* Hf2SnS6 [P-31m]: r2SCAN+D3(BJ) m_h* (harmonic average over directions) 0.856 m0